Computed values

We ran r2SCAN on monoclinic AlGaIn6N6P2 (Cm) and found that its atomic volume is 16.4 Å3/atom. When tetragonal Fe7Ga (I4/mmm) is calculated with PET-OMat-S (machine-learned potential), the atomic volume is 11.7 Å3/atom.